First-principles data

LDA run on Al7GaP2As6 [Pmm2] finished: computed band gap = 1.19 eV